First-principles data

DFT (r2SCAN) run on α-cristobalite SiO2 [P41212], Be substituting for Si, 1 in 8 finished: net spin moment of the cell = 2 μB, largest spin moment on one atom = 0.414 μB
N12 run on hexagonal IrCo₅ [P-62m, no. 189], Zn dopant on a Co site (next to 9 Co and 3 Ir), 1 in 30 (remark: doubtful) finished: net spin moment of the cell = 47.4 μB